DFT results

La3Ta2N5S2 (space group I4/mmm, tetragonal)
functional: HSE
calculated band gap: 1.07 eV

CeIrGeH (space group P-6m2, hexagonal), 193Ir Mössbauer effect
functional: r²SCAN
isomer shift against Ir metal (Ir): 0.37 mm/s